Calculated properties

defect complex of an oxygen vacancy and an added nitrogen atom near the a-HfO₂/a-In₃GaZn₂O₈ heterointerface (within non-crystalline HfO₂, 0.1 Å from interface no. 1) was studied in HSE (remark: one site in one model; a lower state of another sort isn't counted; a lower structure may be missing; includes a wider rearrangement of the stack; not checked against measurements), where its DFT reaction energy of passivation against N₂ molecules, EF at mid-gap in amorphous In₃GaZn₂O₈ (negative values exothermic) equals 1.80 eV and its reaction energy of passivation by NH₃ with release of 3/2 H₂, Fermi level at midgap of amorphous In₃GaZn₂O₈ (negative = exothermic) equals 2.91 eV. an O vacancy with added N near the interface of SiO2 on the polar faces of Al0.25Ga0.75N (1.0 Å into the amorphous SiO2 from interface 1, the metal face, (0001), of Al0.25Ga0.75N against SiO2) was studied in HSE (remark: one site in one model; includes a wider rearrangement of the stack; not checked against measurements), where its passivation reaction energy relative to N₂ molecules, with the Fermi level at Al₀.₂₅Ga₀.₇₅N midgap (negative if exothermic) equals 0.55 eV and its passivation ΔE (exothermic negative) for reaction with NH₃ giving off 3/2 H₂, Fermi level at gap center of Al₀.₂₅Ga₀.₇₅N equals 1.67 eV. an O vacancy with added N near the interface of amorphous HfO2 on amorphous InGaZn4O7 (0.2 Å into the amorphous HfO2 from interface 1) was studied in HISS (remark: one site in one model; the defect moves or rebonds away from this site; a lower structure may be missing; the passivant doesn't stay bonded at the defect; a nearby site is lower; a lower state of another sort isn't counted; includes a wider rearrangement of the stack; not checked against measurements), where its DFT reaction energy of passivation against N₂ molecules, EF at mid-gap in amorphous InGaZn₄O₇ (negative values exothermic) equals 0.67 eV and its reaction energy of passivation by NH₃ with release of 3/2 H₂, Fermi level at midgap of amorphous InGaZn₄O₇ (negative = exothermic) equals 1.90 eV. a near-interface V_O–N complex for a-Al₂O₃ on ZnO(112̄0) (within non-crystalline Al₂O₃, 0.5 Å from interface no. 1) was studied in HSE (remark: one site in one model; a lower structure may be missing; includes a wider rearrangement of the stack; not checked against measurements), where its passivation reaction energy relative to N₂ molecules, with the Fermi level at ZnO midgap (negative if exothermic) equals 2.98 eV and its passivation ΔE (exothermic negative) for reaction with NH₃ giving off 3/2 H₂, Fermi level at gap center of ZnO equals 4.09 eV. a V_O–N complex near the a-Al₂O₃/β-Ga₂O₃(2̄01) interface (within non-crystalline Al₂O₃, 1.1 Å from interface no. 1) was studied in HISS (remark: one site in one model; a lower structure may be missing; not checked against measurements), where its passivation reaction energy (negative if exothermic) exchanging atoms with N2 molecules (Fermi level at mid-gap of β-Ga2O3) equals 1.28 eV and its passivation reaction energy (negative if exothermic) from NH3, releasing 3/2 H2 (Fermi level at mid-gap of β-Ga2O3) equals 2.50 eV. Within HSE06+D3(BJ), V_S + N near the interface of amorphous HfO₂ on single-layer WS₂ (within 1L WS₂, 1.5 Å away from interface no. 1) (remark: one site in one model; not checked against measurements) is found to have a passivation reaction energy (negative if exothermic) exchanging atoms with N₂ molecules at a Fermi level at mid-gap of monolayer WS₂ of -1.79 eV and a passivation reaction energy (negative if exothermic) from NH3, releasing 3/2 H2 (Fermi level at mid-gap of monolayer WS2) of -0.67 eV.